Computed values

Q: What does transition-state theory on optB88-vdW//r2SCAN+rVV10 give for the reaction [C6H6N]* + Ru(tmm)(CO)3 → [C6H6N]Ru(tmm)(CO)2* + CO (Ru(tmm)(CO)3 = tricarbonyl(trimethylenemethane)ruthenium) at a full inhibitor layer of aniline (bound by aniline → C6H6N* + ½ H2; 3.0 per nm²), less one molecule per cell, on clean Rh(111) surface (0.99 nm² surface unit cell, gas-phase pressure of 10 Pa) (remark: not checked against measurements; its electronic state is in doubt; r2SCAN+rVV10's magnetism here may be an artefact; with estimated vibrations)?
A: The Arrhenius activation energy of desorption of the gaseous product (250 °C) is 1.76 eV and the log10 of the rate constant of desorption of the gaseous product in s⁻¹ (250 °C) is -1.2.

Q: What does HSE06-D3(BJ)//r2SCAN+rVV10 give for the reaction Hf(NMe2)4 → HfC8H24N4(H)* (in which the surface's O-H bond parts, with what it took from the surface in brackets; Hf(NMe2)4 = tetrakis(dimethylamido)hafnium) at a full inhibitor layer of (3-aminopropyl)triethoxysilane (bound by APTES + H* → SiC7H18NO2* + C2H6O; 1.7 per nm²) on OH-terminated amorphous HfO$_{2}$ (6.7 OH nm⁻²) (lateral cell area: 1.19 nm²) (remark: not checked against measurements; one patch of a glass that a learned potential made)?
A: The reaction energy (from the separated reactants to the adsorbed products) is -0.37 eV.

Task: estimate the optB88-vdW//r2SCAN+rVV10 result for the reaction Hf(NMe2)4 → Hf(NMe2)3* + NMe2* (Hf(NMe2)4 = tetrakis(dimethylamido)hafnium) on ruthenium (0001) with 100% of its fcc hollows filled by adsorbed H (lateral cell area: 1.01 nm²) (remark: not checked against measurements).
Answer: reaction energy (from the separated reactants to the adsorbed products) -0.67 eV

Q: What does transition-state theory on HSE06-D3(BJ)//r2SCAN+rVV10 give for the reaction [C5H4N]H* + Hf(NMe2)4 → [C5H4N]Hf(NMe2)3* + HNMe2 (Hf(NMe2)4 = tetrakis(dimethylamido)hafnium) at a full inhibitor layer of pyridine (bound by pyridine → C5H4N* + H*; 2.0 per nm²) on a-MoO$_{3}$ surface (4.1 OH nm⁻²) representing the native oxide of molybdenum (1.46 nm² surface unit cell, gas-phase pressure of 10 Pa) (remark: not checked against measurements; from a constrained structure, not a true saddle; its electronic state is in doubt; one patch of a glass that a learned potential made; with estimated vibrations)?
A: The log10 of the rate constant of the reaction from the adsorbed state in s⁻¹ (250 °C) is 7.5.

Q: What does HSE06-D3(BJ)//r2SCAN+rVV10 give for the reaction Cl* + HfCp(NMe2)3 → NMe2* + Hf(C5H5)Cl(NMe2)2 (HfCp(NMe2)3 = (cyclopentadienyl)tris(dimethylamido)hafnium) on silicon (100) surface, 2×1 dimer reconstruction, with one chlorine atom on each dimer atom (lateral cell area: 1.18 nm²) (remark: not checked against measurements)?
A: The reaction energy (from the separated reactants to the adsorbed products) is -1.42 eV, the reaction energy (from the separated reactants to the separated products) is -0.88 eV and the desorption energy of the gaseous product is 0.54 eV.

Q: What does r2SCAN+rVV10 give for the reaction Hf(NMe2)4 → Hf(NMe2)3* + NMe2* (Hf(NMe2)4 = tetrakis(dimethylamido)hafnium) at a full inhibitor layer of (dimethylamino)trimethylsilane (bound by SiMe3(NMe2) + H* → SiC3H9* + C2H7N; 2.8 per nm²) on wurtzite ZnO(0001) surface hydroxylated with 5.6 OH/nm² at bridging sites (lateral cell area: 1.44 nm²) (remark: an unconfirmed saddle; the polar slab has an unscreened field)?
A: The reacting Hf-O distance at the transition state is 3.02 Å, the reacting N-Zn distance at the transition state is 2.95 Å, the reacting Hf-N distance at the transition state is 2.14 Å and the reacting O-Zn distance at the transition state is 2.36 Å.

Q: What does RPBE//r2SCAN+rVV10 give for the reaction C4H9S* → C4H8 + SH* at a full inhibitor layer of butanethiol (bound by BuSH → C4H9S* + ½ H2; 5.7 per nm²) on clean Ir(111) surface (lateral cell area: 1.59 nm²) (remark: r2SCAN+rVV10 missed its lab check on layers' densities and losses)?
A: The reaction energy (to the adsorbed products) is 0.40 eV, the reaction energy (to the separated products) is -0.17 eV and the desorption energy of the gaseous product is -0.57 eV.

Task: estimate the transition-state theory on r2SCAN+rVV10 result for the reaction [C6H6N]* + Ru(tmm)(CO)3 → [C6H6N]Ru(tmm)(CO)2* + CO (Ru(tmm)(CO)3 = tricarbonyl(trimethylenemethane)ruthenium) at a full inhibitor layer of aniline (bound by aniline + OH* → C6H6N* + H2O; 4.3 per nm²), less one molecule per cell, on OH-terminated amorphous InGaZnO$_{4}$ (6.9 OH nm⁻²) (1.16 nm² surface unit cell, gas-phase pressure of 10 Pa) (remark: not checked against measurements; a higher saddle may lie on the way; a spectator ligand has slipped on or left its metal; one patch of a glass that a learned potential made; the slab has a lower form; with estimated vibrations).
Answer: log10 of the net rate per site in s⁻¹, ignoring competing reactions (150 °C) -33.0, log10 of the net rate per site in s⁻¹, ignoring competing reactions (250 °C) -26.8 and log10 of the net rate per site in s⁻¹, ignoring competing reactions (350 °C) -22.6

Task: estimate the transition-state theory on HSE06-D3(BJ)//r2SCAN+rVV10 result for the reaction MoOCl4 → MoOCl4* (with its Mo=O added across a bond of the surface's Si, which opens) on OCH$_{3}$-functionalized α-cristobalite SiO$_{2}$(101) (4.9 groups nm⁻²) (1.63 nm² surface unit cell, gas-phase pressure of 10 Pa) (remark: r2SCAN+rVV10 missed its lab check on sticking probabilities; the product can fall back, so it assumes a further step that takes 1 s; with estimated vibrations).
Answer: log10 of the net rate per site in s⁻¹, ignoring competing reactions (150 °C) -32.1, log10 of the net rate per site in s⁻¹, ignoring competing reactions (250 °C) -26.3, log10 of the net rate per site in s⁻¹, ignoring competing reactions (350 °C) -23.2 and log10 of the net rate per site in s⁻¹, ignoring competing reactions (450 °C) -21.9

Task: estimate the transition-state theory on optB88-vdW//r2SCAN+rVV10 result for MoCl5 adsorbed on a full inhibitor layer of 1,3-diisopropylimidazol-2-ylidene (bound by IiPr → C9H15N2* + ½ H2; 1.7 per nm²), less one molecule per cell, on TiN (100), bare (1.78 nm² surface unit cell, gas-phase pressure of 10 Pa) (remark: not checked against measurements; its electronic state is in doubt; with estimated vibrations).
Answer: log10 of the equilibrium fractional coverage by the intact molecule, ignoring reactions (400 °C) 0.0

Task: estimate the rev-vdW-DF2//r2SCAN+rVV10 result for the reaction Hf(NMe2)4 → Hf(NMe2)3* + NMe2* (Hf(NMe2)4 = tetrakis(dimethylamido)hafnium) at a full inhibitor layer of aniline (bound by aniline → C6H6N* + ½ H2; 2.7 per nm²), less one molecule per cell, on clean W(110) surface (lateral cell area: 1.48 nm²) (remark: not checked against measurements; from a constrained structure, not a true saddle).
Answer: transition-state energy (relative to the separated reactants) 0.56 eV, activation barrier (from the adsorbed state) 1.43 eV and shift of the transition-state energy by the inhibitor (inhibited less uninhibited surface, each at its best site) 3.56 eV

Task: estimate the transition-state theory on r2SCAN+rVV10 result for the reaction [C6H4N3]* + Ru(tmm)(CO)3 → [C6H4N3]Ru(tmm)(CO)2* + CO (Ru(tmm)(CO)3 = tricarbonyl(trimethylenemethane)ruthenium) at a full inhibitor layer of benzotriazole (bound by benzotriazole → C6H4N3* + ½ H2; 4.7 per nm²) on clean Cu(111) surface (1.48 nm² surface unit cell, gas-phase pressure of 10 Pa) (remark: not checked against measurements; from a constrained structure, not a true saddle; the final products' energy is unknown; with estimated vibrations).
Answer: log10 of the net rate per site in s⁻¹, ignoring competing reactions (150 °C) -48.7, log10 of the net rate per site in s⁻¹, ignoring competing reactions (250 °C) -39.6 and log10 of the net rate per site in s⁻¹, ignoring competing reactions (350 °C) -33.4

Q: What does transition-state theory on r2SCAN+rVV10 give for the reaction MoF6 → MoF4* + F* + F* at a full inhibitor layer of acetylacetone (enol) (bound by Hacac → C5H7O2* + ½ H2; 3.3 per nm²) on clean Mo(110) surface (1.54 nm² surface unit cell, gas-phase pressure of 10 Pa) (remark: not checked against measurements; each molecule is taken to wait as the bound ion; the adsorbed precursor is ionized, so this holds only at about one per cell; the inhibitors move aside, over an unknown barrier; the product can fall back, so it assumes a further step that takes 1 s; with estimated vibrations)?
A: The log10 of the net rate per site in s⁻¹, ignoring competing reactions (250 °C) is 1.6, the log10 of the net rate per site in s⁻¹, ignoring competing reactions (400 °C) is 0.9 and the log10 of the net rate per site in s⁻¹, ignoring competing reactions (550 °C) is -1.1.

Q: What does HSE06-D3(BJ)//r2SCAN+rVV10 give for MoO2Cl2 adsorbed on Si$_{0.5}$Ge$_{0.5}$(100)-(2×1) with the dangling bond of each dimer atom saturated by one H (lateral cell area: 1.22 nm²) (remark: not checked against measurements; one random arrangement of the alloy)?
A: The molecular adsorption energy (negative if bound) is -0.67 eV.

Q: What does optB88-vdW//r2SCAN+rVV10 give for tricarbonyl(2,3-dimethylbutadiene)ruthenium adsorbed on amorphous Si$_{2}$N$_{2}$O slab bearing NH$_{2}$ (1.7 nm⁻²), OH (3.4 nm⁻²) and NH (3.4 nm⁻²) (lateral cell area: 1.18 nm²) (remark: not checked against measurements; one patch of a glass that a learned potential made; the slab has a lower form)?
A: The molecular adsorption energy (negative if bound) is -0.99 eV.

Q: What does optB88-vdW//r2SCAN+rVV10 give for the reaction Mo(PhEt)2 → Mo(PhEt)* + PhEt* (Mo(PhEt)2 = bis(ethylbenzene)molybdenum) on clean Co(0001) surface (lateral cell area: 1.47 nm²) (remark: r2SCAN+rVV10 missed its lab check on barriers; a structure isn't fully relaxed; from a constrained structure, not a true saddle)?
A: The transition-state energy (relative to the separated reactants) is -1.61 eV.